Simulation summary

a free-standing (111) film of 2 cation layers cut from polar orthorhombic (Pca21) ZrO2, polar axis c, in-plane lattice relaxed, with areas as cut, bare, faces named by its polarization as cut; r2SCAN+rVV10 (remark: not checked against measurements; the film left that phase as it relaxed, and what it became depends on the search); lower principal in-plane strain from the bulk's lattice (positive if tensile) -8.07 %; higher principal in-plane strain from the bulk's lattice (positive if tensile) -5.66 %; energy gained by relaxing the in-plane lattice 263.0 meV per cation